Relaxed structures from a DFT study of a neutral Pb atom on Si's site in clean Si(001)-2×1, with its top layer of Ge

They can include metastable forms and reference structures, such as a clean host or a free molecule. Learned potentials proposed many of the starting structures, and made any amorphous part.

A slab (Ge16H32PbSi207), relaxed in r2SCAN+rVV10 with the first 64 atoms held:
256
Lattice="15.3748 0 0 0 15.3748 0 0 0 32.5" pbc="T T F"
H 1.133 1.922 6
H 2.711 1.922 6
H 4.977 1.922 6
H 6.554 1.922 6
H 8.82 1.922 6
H 10.398 1.922 6
H 12.664 1.922 6
H 14.242 1.922 6
H 1.133 5.766 6
H 2.711 5.766 6
H 4.977 5.766 6
H 6.554 5.766 6
H 8.82 5.766 6
H 10.398 5.766 6
H 12.664 5.766 6
H 14.242 5.766 6
H 1.133 9.609 6
H 2.711 9.609 6
H 4.977 9.609 6
H 6.554 9.609 6
H 8.82 9.609 6
H 10.398 9.609 6
H 12.664 9.609 6
H 14.242 9.609 6
H 1.133 13.453 6
H 2.711 13.453 6
H 4.977 13.453 6
H 6.554 13.453 6
H 8.82 13.453 6
H 10.398 13.453 6
H 12.664 13.453 6
H 14.242 13.453 6
Si 0 1.922 6.968
Si 3.844 1.922 6.968
Si 7.687 1.922 6.968
Si 11.531 1.922 6.968
Si 0 5.766 6.968
Si 3.844 5.766 6.968
Si 7.687 5.766 6.968
Si 11.531 5.766 6.968
Si 0 9.609 6.968
Si 3.844 9.609 6.968
Si 7.687 9.609 6.968
Si 11.531 9.609 6.968
Si 0 13.453 6.968
Si 3.844 13.453 6.968
Si 7.687 13.453 6.968
Si 11.531 13.453 6.968
Si 0 0 8.327
Si 3.844 0 8.327
Si 7.687 0 8.327
Si 11.531 0 8.327
Si 0 3.844 8.327
Si 3.844 3.844 8.327
Si 7.687 3.844 8.327
Si 11.531 3.844 8.327
Si 0 7.687 8.327
Si 3.844 7.687 8.327
Si 7.687 7.687 8.327
Si 11.531 7.687 8.327
Si 0 11.531 8.327
Si 3.844 11.531 8.327
Si 7.687 11.531 8.327
Si 11.531 11.531 8.327
Si 1.922 -0.001 9.682
Si 5.766 0 9.687
Si 9.609 0 9.681
Si 13.452 0 9.687
Si 1.922 3.844 9.682
Si 5.766 3.844 9.687
Si 9.609 3.844 9.681
Si 13.453 3.844 9.687
Si 1.922 7.687 9.681
Si 5.766 7.687 9.687
Si 9.609 7.687 9.681
Si 13.453 7.688 9.687
Si 1.922 11.531 9.682
Si 5.766 11.531 9.687
Si 9.609 11.531 9.681
Si 13.453 11.531 9.687
Si 1.923 1.922 11.038
Si 5.766 1.922 11.047
Si 9.609 1.922 11.037
Si 13.453 1.922 11.048
Si 1.922 5.766 11.038
Si 5.766 5.766 11.047
Si 9.609 5.766 11.038
Si 13.452 5.766 11.048
Si 1.923 9.609 11.037
Si 5.767 9.609 11.047
Si 9.609 9.609 11.037
Si 13.453 9.609 11.048
Si 1.922 13.453 11.04
Si 5.766 13.453 11.047
Si 9.608 13.453 11.037
Si 13.451 13.453 11.047
Si 0.007 1.922 12.401
Si 3.839 1.923 12.401
Si 7.694 1.922 12.402
Si 11.524 1.922 12.402
Si 0.005 5.766 12.401
Si 3.839 5.767 12.402
Si 7.693 5.766 12.402
Si 11.524 5.766 12.402
Si 0.007 9.609 12.4
Si 3.84 9.609 12.4
Si 7.694 9.609 12.401
Si 11.524 9.609 12.401
Si 0.003 13.452 12.4
Si 3.84 13.454 12.403
Si 7.693 13.453 12.402
Si 11.523 13.453 12.401
Si 0.012 -0.001 13.759
Si 3.842 0.002 13.761
Si 7.701 0 13.761
Si 11.523 0 13.76
Si 0.005 3.844 13.76
Si 3.833 3.845 13.76
Si 7.693 3.844 13.761
Si 11.516 3.844 13.76
Si 0.012 7.688 13.76
Si 3.84 7.689 13.761
Si 7.7 7.687 13.761
Si 11.523 7.688 13.761
Si 0.005 11.53 13.758
Si 3.835 11.53 13.76
Si 7.694 11.53 13.761
Si 11.516 11.53 13.76
Si 1.927 0 15.135
Si 5.774 0.002 15.104
Si 9.612 0 15.141
Si 1.919 3.846 15.136
Si 5.762 3.845 15.102
Si 9.604 3.844 15.141
Si 13.447 3.843 15.099
Si 1.926 7.691 15.137
Si 5.771 7.689 15.102
Si 9.612 7.687 15.142
Si 13.455 7.687 15.1
Si 1.919 11.536 15.132
Si 5.765 11.529 15.104
Si 9.603 11.528 15.141
Si 13.447 11.525 15.097
Si 13.456 15.373 15.097
Si 13.445 1.92 16.448
Si 13.45 5.764 16.449
Si 13.461 13.447 16.442
Si 1.918 1.923 16.499
Si 5.769 1.925 16.456
Si 9.607 1.923 16.51
Si 1.922 5.769 16.502
Si 5.766 5.767 16.453
Si 9.608 5.765 16.509
Si 1.916 9.617 16.498
Si 5.771 9.608 16.459
Si 9.606 9.607 16.513
Si 13.442 9.606 16.454
Si 1.934 13.455 16.502
Si 5.771 13.453 16.453
Si 9.61 13.451 16.505
Si 3.867 1.925 17.829
Si 7.662 1.927 17.849
Si 11.556 1.921 17.843
Si 15.341 1.92 17.829
Si 3.871 5.774 17.837
Si 7.657 5.767 17.844
Si 11.559 5.76 17.839
Si 15.346 5.767 17.831
Si 3.866 9.628 17.828
Si 15.341 9.612 17.83
Si 11.568 13.44 17.824
Si 3.882 13.46 17.844
Si 7.662 13.452 17.843
Si 15.358 13.453 17.826
Si 7.662 9.601 17.855
Si 11.55 9.597 17.851
Si 3.88 0.012 19.199
Si 7.629 0 19.202
Si 3.896 3.846 19.186
Si 11.587 3.846 19.206
Si 15.336 3.842 19.185
Si 7.667 3.852 19.211
Si 3.853 7.711 19.18
Si 7.626 7.675 19.221
Si 11.536 7.669 19.212
Si 15.298 7.691 19.186
Si 3.921 11.539 19.205
Si 7.669 11.53 19.206
Si 11.599 11.529 19.197
Si 15.359 11.535 19.187
Si 11.57 15.357 19.179
Si 15.322 15.372 19.184
Si 1.929 3.844 20.449
Si 9.607 15.343 20.446
Si 1.906 0.008 20.459
Si 9.633 3.835 20.492
Si 9.578 7.617 20.513
Si 1.884 7.703 20.451
Si 1.952 11.538 20.461
Si 9.64 11.509 20.472
Si 5.776 3.836 20.632
Si 13.474 3.848 20.645
Si 5.716 7.724 20.632
Si 13.421 7.682 20.639
Si 13.49 11.537 20.631
Si 13.442 15.364 20.623
Si 5.75 0.021 20.655
Si 5.804 11.539 20.662
Si 1.933 1.93 21.802
Si 9.641 1.882 21.772
Si 1.84 5.773 21.77
Si 1.93 9.617 21.805
Si 9.631 9.574 21.792
Si 9.617 13.435 21.815
Si 1.93 13.461 21.798
Si 9.605 5.707 21.903
Si 13.474 1.906 22.008
Si 5.573 5.779 21.951
Si 13.435 5.77 22.046
Si 13.47 9.613 22.011
Si 5.774 13.474 22.044
Si 13.465 13.455 22.027
Si 5.788 1.944 22.058
Si 5.785 9.62 22.067
Si 0.082 1.791 23.294
Si 7.833 1.851 23.267
Si 11.488 2.024 23.272
Si 3.775 2.071 23.31
Si 3.649 5.642 23.268
Si 11.468 5.625 23.348
Si 0.043 5.899 23.302
Si 0.078 9.486 23.299
Si 7.824 9.606 23.305
Si 11.484 9.729 23.274
Si 3.772 9.75 23.319
Si 3.77 13.342 23.304
Si 11.474 13.321 23.306
Si 0.086 13.586 23.297
Si 7.761 13.684 23.326
Pb 7.498 6.08 23.733
Ge 2.91 0.018 24.114
Ge 0.917 3.847 24.11
Ge 2.867 7.71 24.109
Ge 0.938 11.535 24.112
Ge 8.676 11.662 24.071
Ge 10.608 15.369 24.114
Ge 8.743 3.816 24.247
Ge 10.659 7.708 24.175
Ge 0.53 0.004 24.911
Ge 8.232 0.084 24.928
Ge 11.144 3.78 24.934
Ge 3.294 3.866 24.914
Ge 0.496 7.694 24.913
Ge 3.314 11.549 24.917
Ge 11.038 11.521 24.904
Ge 8.407 8.154 25.229

A slab (Ge16H32PbSi207), relaxed in r2SCAN+rVV10 with the first 64 atoms held:
256
Lattice="15.3748 0 0 0 15.3748 0 0 0 32.5" pbc="T T F"
H 1.133 1.922 6
H 2.711 1.922 6
H 4.977 1.922 6
H 6.554 1.922 6
H 8.82 1.922 6
H 10.398 1.922 6
H 12.664 1.922 6
H 14.242 1.922 6
H 1.133 5.766 6
H 2.711 5.766 6
H 4.977 5.766 6
H 6.554 5.766 6
H 8.82 5.766 6
H 10.398 5.766 6
H 12.664 5.766 6
H 14.242 5.766 6
H 1.133 9.609 6
H 2.711 9.609 6
H 4.977 9.609 6
H 6.554 9.609 6
H 8.82 9.609 6
H 10.398 9.609 6
H 12.664 9.609 6
H 14.242 9.609 6
H 1.133 13.453 6
H 2.711 13.453 6
H 4.977 13.453 6
H 6.554 13.453 6
H 8.82 13.453 6
H 10.398 13.453 6
H 12.664 13.453 6
H 14.242 13.453 6
Si 0 1.922 6.968
Si 3.844 1.922 6.968
Si 7.687 1.922 6.968
Si 11.531 1.922 6.968
Si 0 5.766 6.968
Si 3.844 5.766 6.968
Si 7.687 5.766 6.968
Si 11.531 5.766 6.968
Si 0 9.609 6.968
Si 3.844 9.609 6.968
Si 7.687 9.609 6.968
Si 11.531 9.609 6.968
Si 0 13.453 6.968
Si 3.844 13.453 6.968
Si 7.687 13.453 6.968
Si 11.531 13.453 6.968
Si 0 0 8.327
Si 3.844 0 8.327
Si 7.687 0 8.327
Si 11.531 0 8.327
Si 0 3.844 8.327
Si 3.844 3.844 8.327
Si 7.687 3.844 8.327
Si 11.531 3.844 8.327
Si 0 7.687 8.327
Si 3.844 7.687 8.327
Si 7.687 7.687 8.327
Si 11.531 7.687 8.327
Si 0 11.531 8.327
Si 3.844 11.531 8.327
Si 7.687 11.531 8.327
Si 11.531 11.531 8.327
Si 1.922 0 9.682
Si 5.766 0 9.687
Si 9.609 0 9.681
Si 13.453 0 9.687
Si 1.922 3.844 9.681
Si 5.766 3.844 9.687
Si 9.609 3.844 9.681
Si 13.453 3.844 9.687
Si 1.922 7.687 9.682
Si 5.766 7.687 9.687
Si 9.609 7.687 9.682
Si 13.453 7.687 9.687
Si 1.922 11.532 9.682
Si 5.766 11.531 9.687
Si 9.609 11.531 9.681
Si 13.452 11.531 9.687
Si 1.923 1.922 11.037
Si 5.767 1.922 11.046
Si 9.609 1.922 11.037
Si 13.453 1.922 11.047
Si 1.922 5.766 11.039
Si 5.766 5.765 11.048
Si 9.609 5.765 11.038
Si 13.452 5.765 11.048
Si 1.923 9.609 11.038
Si 5.766 9.609 11.047
Si 9.609 9.609 11.037
Si 13.453 9.609 11.048
Si 1.922 13.454 11.04
Si 5.766 13.453 11.048
Si 9.608 13.453 11.037
Si 13.451 13.453 11.047
Si 0.007 1.922 12.399
Si 3.84 1.923 12.4
Si 7.693 1.922 12.401
Si 11.524 1.923 12.401
Si 0.005 5.765 12.402
Si 3.839 5.765 12.402
Si 7.693 5.765 12.402
Si 11.524 5.766 12.402
Si 0.006 9.609 12.401
Si 3.84 9.609 12.401
Si 7.693 9.608 12.401
Si 11.524 9.61 12.402
Si 0.003 13.453 12.4
Si 3.84 13.453 12.403
Si 7.693 13.453 12.402
Si 11.523 13.454 12.401
Si 0.004 0.001 13.758
Si 3.835 0.003 13.76
Si 7.694 0.001 13.761
Si 11.516 0.002 13.76
Si 0.012 3.842 13.76
Si 3.84 3.843 13.761
Si 7.701 3.843 13.761
Si 11.523 3.844 13.762
Si 0.005 7.687 13.76
Si 3.833 7.688 13.76
Si 7.693 7.687 13.761
Si 11.516 7.688 13.76
Si 0.012 11.531 13.759
Si 3.842 11.53 13.762
Si 7.701 11.53 13.761
Si 11.523 11.532 13.76
Si 5.765 0.003 15.104
Si 9.603 0.003 15.141
Si 13.446 0.008 15.097
Si 1.926 3.84 15.136
Si 5.772 3.842 15.102
Si 9.612 3.844 15.142
Si 13.456 3.844 15.1
Si 1.919 7.685 15.136
Si 5.762 7.687 15.102
Si 9.604 7.687 15.141
Si 13.447 7.69 15.099
Si 1.927 11.53 15.135
Si 5.774 11.529 15.104
Si 9.612 11.531 15.141
Si 13.456 11.533 15.097
Si 1.919 15.37 15.132
Si 13.451 5.767 16.448
Si 13.445 9.612 16.45
Si 13.461 13.46 16.441
Si 1.917 1.913 16.498
Si 5.771 1.924 16.46
Si 9.606 1.924 16.512
Si 13.441 1.926 16.456
Si 1.922 5.762 16.502
Si 5.766 5.764 16.452
Si 9.608 5.766 16.509
Si 1.918 9.608 16.499
Si 5.77 9.606 16.457
Si 9.608 9.608 16.51
Si 1.933 13.451 16.502
Si 5.771 13.453 16.452
Si 9.61 13.455 16.505
Si 3.866 1.901 17.828
Si 15.341 1.92 17.83
Si 3.871 5.755 17.835
Si 7.656 5.764 17.843
Si 11.56 5.77 17.838
Si 15.346 5.765 17.831
Si 3.867 9.604 17.83
Si 11.555 9.61 17.845
Si 15.341 9.612 17.829
Si 3.881 13.445 17.843
Si 7.661 13.454 17.841
Si 11.568 13.465 17.823
Si 15.357 13.455 17.826
Si 7.663 1.931 17.856
Si 11.549 1.935 17.854
Si 7.663 9.605 17.85
Si 7.669 0 19.205
Si 11.599 0.001 19.196
Si 3.853 3.819 19.179
Si 15.298 3.841 19.185
Si 7.627 3.856 19.221
Si 11.534 3.865 19.214
Si 3.896 7.682 19.185
Si 7.668 7.678 19.211
Si 11.589 7.684 19.205
Si 15.337 7.69 19.185
Si 3.879 11.518 19.199
Si 7.629 11.533 19.202
Si 15.322 11.536 19.184
Si 11.569 11.551 19.18
Si 3.922 15.364 19.206
Si 15.36 15.372 19.187
Si 1.929 7.688 20.449
Si 9.605 11.569 20.448
Si 9.64 0.022 20.471
Si 1.884 3.829 20.45
Si 9.576 3.921 20.517
Si 9.635 7.695 20.491
Si 1.906 11.524 20.459
Si 1.953 15.368 20.461
Si 5.716 3.804 20.631
Si 13.422 3.85 20.638
Si 5.777 7.693 20.63
Si 13.475 7.685 20.645
Si 13.441 11.543 20.623
Si 13.491 15.371 20.632
Si 5.749 11.508 20.653
Si 5.805 15.364 20.662
Si 1.93 1.916 21.804
Si 9.631 1.96 21.788
Si 1.842 5.759 21.771
Si 1.932 9.602 21.802
Si 9.638 9.65 21.768
Si 1.931 13.445 21.799
Si 9.618 13.475 21.822
Si 5.575 5.749 21.95
Si 9.606 5.83 21.915
Si 13.47 1.92 22.01
Si 13.437 5.762 22.045
Si 13.472 9.627 22.007
Si 5.775 13.428 22.046
Si 13.466 13.453 22.028
Si 5.785 1.907 22.066
Si 5.786 9.584 22.054
Si 3.773 1.779 23.319
Si 11.482 1.809 23.271
Si 7.825 1.909 23.3
Si 0.079 2.043 23.298
Si 0.044 5.63 23.303
Si 3.651 5.889 23.267
Si 3.775 9.46 23.309
Si 11.485 9.514 23.267
Si 0.081 9.739 23.294
Si 7.829 9.662 23.262
Si 7.759 13.203 23.332
Si 0.086 13.318 23.297
Si 3.771 13.563 23.305
Si 11.477 13.592 23.312
Si 11.475 5.913 23.352
Pb 7.486 5.428 23.746
Ge 2.868 3.821 24.108
Ge 0.918 7.683 24.109
Ge 2.91 11.512 24.115
Ge 10.608 11.544 24.113
Ge 8.676 15.227 24.074
Ge 0.939 15.369 24.112
Ge 10.658 3.831 24.173
Ge 8.739 7.691 24.23
Ge 11.038 0.019 24.907
Ge 0.497 3.835 24.914
Ge 3.296 7.666 24.913
Ge 11.135 7.757 24.933
Ge 8.233 11.425 24.928
Ge 0.53 11.525 24.912
Ge 3.316 15.356 24.918
Ge 8.414 3.354 25.23

A slab (Ge16H32PbSi207), relaxed in r2SCAN+rVV10 with the first 64 atoms held:
256
Lattice="15.3748 0 0 0 15.3748 0 0 0 32.5" pbc="T T F"
H 1.133 1.922 6
H 2.711 1.922 6
H 4.977 1.922 6
H 6.554 1.922 6
H 8.82 1.922 6
H 10.398 1.922 6
H 12.664 1.922 6
H 14.242 1.922 6
H 1.133 5.766 6
H 2.711 5.766 6
H 4.977 5.766 6
H 6.554 5.766 6
H 8.82 5.766 6
H 10.398 5.766 6
H 12.664 5.766 6
H 14.242 5.766 6
H 1.133 9.609 6
H 2.711 9.609 6
H 4.977 9.609 6
H 6.554 9.609 6
H 8.82 9.609 6
H 10.398 9.609 6
H 12.664 9.609 6
H 14.242 9.609 6
H 1.133 13.453 6
H 2.711 13.453 6
H 4.977 13.453 6
H 6.554 13.453 6
H 8.82 13.453 6
H 10.398 13.453 6
H 12.664 13.453 6
H 14.242 13.453 6
Si 0 1.922 6.968
Si 3.844 1.922 6.968
Si 7.687 1.922 6.968
Si 11.531 1.922 6.968
Si 0 5.766 6.968
Si 3.844 5.766 6.968
Si 7.687 5.766 6.968
Si 11.531 5.766 6.968
Si 0 9.609 6.968
Si 3.844 9.609 6.968
Si 7.687 9.609 6.968
Si 11.531 9.609 6.968
Si 0 13.453 6.968
Si 3.844 13.453 6.968
Si 7.687 13.453 6.968
Si 11.531 13.453 6.968
Si 0 0 8.327
Si 3.844 0 8.327
Si 7.687 0 8.327
Si 11.531 0 8.327
Si 0 3.844 8.327
Si 3.844 3.844 8.327
Si 7.687 3.844 8.327
Si 11.531 3.844 8.327
Si 0 7.687 8.327
Si 3.844 7.687 8.327
Si 7.687 7.687 8.327
Si 11.531 7.687 8.327
Si 0 11.531 8.327
Si 3.844 11.531 8.327
Si 7.687 11.531 8.327
Si 11.531 11.531 8.327
Si 1.922 0 9.682
Si 5.766 0 9.687
Si 9.609 0 9.681
Si 13.453 0 9.687
Si 1.922 3.844 9.682
Si 5.766 3.844 9.686
Si 9.609 3.844 9.681
Si 13.453 3.844 9.687
Si 1.922 7.687 9.681
Si 5.766 7.687 9.687
Si 9.609 7.687 9.681
Si 13.453 7.687 9.687
Si 1.922 11.532 9.682
Si 5.766 11.531 9.687
Si 9.609 11.531 9.681
Si 13.453 11.531 9.687
Si 1.923 1.922 11.037
Si 5.767 1.922 11.047
Si 9.61 1.922 11.037
Si 13.453 1.922 11.048
Si 1.922 5.766 11.039
Si 5.766 5.766 11.047
Si 9.609 5.766 11.037
Si 13.453 5.766 11.048
Si 1.923 9.609 11.037
Si 5.766 9.609 11.047
Si 9.609 9.609 11.037
Si 13.453 9.609 11.048
Si 1.921 13.453 11.04
Si 5.766 13.453 11.048
Si 9.608 13.453 11.037
Si 13.451 13.453 11.047
Si 0.007 1.922 12.401
Si 3.839 1.923 12.4
Si 7.694 1.922 12.401
Si 11.525 1.923 12.401
Si 0.005 5.766 12.403
Si 3.839 5.766 12.401
Si 7.694 5.766 12.401
Si 11.524 5.766 12.402
Si 0.007 9.608 12.4
Si 3.839 9.609 12.4
Si 7.694 9.608 12.401
Si 11.525 9.609 12.401
Si 0.002 13.452 12.402
Si 3.839 13.453 12.403
Si 7.693 13.453 12.402
Si 11.523 13.453 12.401
Si 0.006 0.001 13.76
Si 3.836 0.002 13.76
Si 7.695 0 13.761
Si 11.518 0.001 13.759
Si 0.011 3.844 13.761
Si 3.839 3.844 13.76
Si 7.701 3.843 13.76
Si 11.524 3.845 13.761
Si 0.005 7.688 13.762
Si 3.833 7.688 13.76
Si 7.694 7.687 13.761
Si 11.517 7.688 13.761
Si 0.009 11.528 13.76
Si 3.839 11.529 13.76
Si 7.7 11.529 13.76
Si 11.522 11.532 13.76
Si 5.766 0.002 15.103
Si 9.606 0.002 15.14
Si 13.447 0.006 15.098
Si 1.926 3.843 15.137
Si 5.771 3.843 15.099
Si 9.612 3.845 15.141
Si 13.455 3.845 15.102
Si 1.92 7.688 15.137
Si 5.762 7.687 15.101
Si 9.605 7.687 15.141
Si 13.447 7.688 15.101
Si 1.925 11.532 15.135
Si 5.771 11.528 15.1
Si 9.612 11.529 15.14
Si 13.453 11.526 15.099
Si 1.922 15.372 15.135
Si 5.771 13.45 16.449
Si 13.464 13.454 16.439
Si 1.918 1.918 16.499
Si 5.772 1.925 16.456
Si 9.611 1.923 16.509
Si 13.444 1.925 16.456
Si 1.921 5.766 16.504
Si 5.767 5.764 16.451
Si 9.61 5.766 16.509
Si 13.45 5.768 16.453
Si 1.914 9.612 16.501
Si 5.767 9.608 16.455
Si 9.606 9.608 16.51
Si 13.438 9.606 16.457
Si 1.934 13.452 16.504
Si 9.612 13.453 16.504
Si 3.869 1.911 17.828
Si 7.666 1.928 17.848
Si 15.343 1.921 17.831
Si 3.873 5.764 17.835
Si 7.658 5.765 17.84
Si 11.558 5.769 17.844
Si 15.346 5.766 17.834
Si 3.865 9.615 17.83
Si 7.659 9.607 17.847
Si 15.337 9.611 17.832
Si 3.885 13.447 17.843
Si 7.661 13.449 17.837
Si 11.573 13.457 17.819
Si 15.359 13.456 17.828
Si 11.553 1.934 17.852
Si 11.545 9.597 17.855
Si 15.36 0 19.19
Si 3.855 3.832 19.183
Si 15.296 3.841 19.188
Si 7.639 3.852 19.211
Si 11.542 3.862 19.218
Si 3.886 7.695 19.183
Si 7.661 7.682 19.205
Si 11.563 7.672 19.227
Si 15.323 7.69 19.189
Si 3.887 11.525 19.207
Si 7.634 11.531 19.204
Si 11.573 11.543 19.181
Si 15.326 11.536 19.184
Si 3.92 15.372 19.199
Si 7.673 15.371 19.194
Si 11.611 15.369 19.185
Si 1.919 7.691 20.447
Si 9.649 15.368 20.447
Si 1.883 3.832 20.451
Si 9.58 3.889 20.521
Si 9.599 7.653 20.522
Si 1.91 11.527 20.461
Si 9.61 11.548 20.451
Si 1.956 15.371 20.46
Si 13.492 0.003 20.636
Si 5.734 3.821 20.619
Si 5.771 7.712 20.622
Si 13.447 11.542 20.624
Si 5.807 15.368 20.648
Si 13.426 3.849 20.65
Si 13.461 7.678 20.655
Si 5.762 11.519 20.666
Si 1.937 1.917 21.804
Si 9.721 1.915 21.767
Si 1.827 5.763 21.768
Si 1.935 9.604 21.801
Si 9.646 9.631 21.779
Si 1.938 13.45 21.8
Si 9.633 13.458 21.812
Si 5.569 5.767 21.929
Si 5.771 1.923 22.039
Si 13.458 1.918 22.028
Si 9.61 5.773 21.951
Si 13.478 9.626 22.008
Si 13.475 13.455 22.023
Si 13.399 5.764 22.061
Si 5.796 9.593 22.069
Si 5.786 13.451 22.051
Si 7.835 1.856 23.226
Si 3.645 5.896 23.25
Si 3.777 1.789 23.322
Si 11.486 1.907 23.322
Si 0.08 2.047 23.293
Si 0.025 5.632 23.298
Si 3.776 9.466 23.31
Si 11.5 9.505 23.283
Si 0.087 9.74 23.296
Si 7.839 9.757 23.292
Si 0.093 13.324 23.298
Si 7.785 13.286 23.325
Si 3.779 13.573 23.307
Si 11.49 13.589 23.305
Si 11.44 5.77 23.407
Pb 7.381 5.727 23.868
Ge 0.944 0.003 24.113
Ge 2.869 3.832 24.105
Ge 0.913 7.677 24.109
Ge 2.916 11.521 24.115
Ge 10.624 11.545 24.117
Ge 8.78 15.269 24.12
Ge 8.893 7.857 24.247
Ge 8.993 3.656 24.278
Ge 11.136 0.041 24.892
Ge 0.496 3.839 24.909
Ge 11.348 3.795 24.901
Ge 3.297 7.664 24.908
Ge 11.253 7.705 24.933
Ge 0.537 11.53 24.91
Ge 8.245 11.52 24.939
Ge 3.323 15.363 24.92
